formula & symmetry & system & theory & remark & result \\
\hline
Nb₆WPt(100) & I4/mmm & slab thickness = 11.4 Å & SOGGA & doubtful: it includes the strain energy of another functional's geometry & surface energy per unit area 2.7 J/m^2 \\
Ga₃Al₃N₅Sb & P3m1 & oxygen replacing nitrogen (site 1 of 5), 20% O doping & hybrid DFT (HSE06) & - & DOS near E_F (about ±0.4 eV) 0.069 states/eV per atom \\